Ho9Tl7 in I-42m | DFT-PBE (remark: 4f moments left out) | net magnetic moment: 0.00 μB/atom